HSE06 with PBE spin-orbit shift and PBE potential alignment gives the cation-first Al₄AsSb₃/InAs interface with InAs under +0% strain (remark: positive if it keeps its carrier in the second material) an offset between the valence band maxima of -0.102 eV and a CBM offset of 0.979 eV. DFT-HSE06 predicts that Na2ZrTeO6 (space group P21/c) has a computed direct band gap of 4.62 eV. DFT-r2SCAN predicts that Nd₂NiGe₃ (space group Imm2) (remark: 4f moments left out) has a magnetic moment of 0.00 μ_B/atom. DFT-PBEsol gives C-face 3C-SiC(111) terminated with 2/3 N and 1/3 CH₃ under +1% strain a grafting energy of -0.353 eV per site. rev-vdW-DF2 gives LiScO₂ (space group I4₁/amd) a volume per atom of 10.1 Å³/atom. DFT-r2SCAN gives the (0001) Hf₆Ti₅N₁₂ surface (space group R-3m) a surface formation energy of 0.06 J/m². PET-MAD corrected by r²SCAN, by classical dynamics predicts that TlBi₂CuS₄ (space group Cm) (element: Cu, temperature: 600, vacancies: 0) has a log Dtr (or upper bound) for Cu in the ideal lattice at T = 600 K of -5.42 log₁₀ of cm²/s, a log10 partial ionic conductivity of copper at 600 K with no defects introduced (DFT-corrected force-field MD, value or upper bound) of -1.15 S/cm and an Arrhenius barrier E_act for Cu diffusion in the ideal crystal, by MD with a DFT-corrected force field of 0.21 eV. DFT-r2SCAN gives CuTcO₄ (space group Fd-3m) a computed direct band gap of 1.54 eV.